First-principles data

We ran HSE on tetragonal WMo₂Co₂ (I4mm) and found that its net magnetic moment is 0.43 μB/atom.
When the (110) surface of tetragonal Pb₄SSe₂Te (P4/mmm) (thickness t = 15.4 Å) is calculated with HISS+SOC, the calculated band gap is 0.29 eV.
We ran LDA on orthorhombic OsFeP₂ (Pmc2₁) and found that its density of states within about 0.4 eV of the Fermi level is 0.473 states/eV per atom.
We ran HSE on tetragonal Hf₃ZrO₈ (P4̄2m) and found that its formation energy is -3.57 eV/atom.
We ran r²SCAN on tetragonal Ba₄CuZn (P4/mmm) and found that its lattice constant a is 4.072 Å, its lattice constant c is 15.29 Å, its density is 4.443 g/cm³, its mean distance to the nearest neighbour is 3.443 Å and its shortest distance between two atoms is 3.418 Å.
We ran r²SCAN on a neutral Al vacancy (13-fold site) in tetragonal YMn₂Al₅ (I4/mmm) (32-site supercell) and found that its mean outward shift of the defect site's first shell of neighbours is 0.016 Å and its largest shift of a host atom is 0.177 Å.
When a neutral B vacancy in tetragonal Y₂Pd₆B (P4/mmm) (pure-element reservoirs, 36-atom supercell) is calculated with GAM (remark: doubtful: it includes the strain energy of another functional's geometry), the formation energy is -1.63 eV.
We ran HSE on Ga on the Cd site in hexagonal lithium cadmium borate (LiCdBO₃) (P6̄) (site fraction 1/6) and found that its substitution energy is 0.69 eV.
We ran PBEsol+DMFT on Mn on the Ta site in orthorhombic tantalum(V) oxide (Ta₂O₅) (Pmmn) (25% Mn substitution) and found that its largest lasting moment of a d shell in the paramagnet is 2.002 μB and its largest instantaneous moment of a d shell is 2.527 μB.
We ran SG4 on the (010) surface of orthorhombic MgY₃Ir₃Zn₂ (Amm2) (thickness t = 6.1 Å) and found that its calculated band gap is 0.00 eV.
When the (001) surface of orthorhombic Mn₆Co₅Pt (Immm) (thickness t = 18.2 Å) is calculated with HISS (remark: doubtful: the cells may be in different spin or electronic states, so their differences needn't come from the stated change), the net magnetic moment is 2.68 μB/atom.
When RbAlSe2 (Ama2) is calculated with HSE, the formation energy is -1.29 eV/atom.